We ran TPSS on Ca2AgAu (space group Fm-3m) and found that its atomic volume is 24.4 Å³ per atom.

We ran OFR2 on AsOBr (space group P4/nmm) (remark: doubtful: it includes the strain energy of another functional's geometry) and found that its ΔEf is -0.75 eV per atom.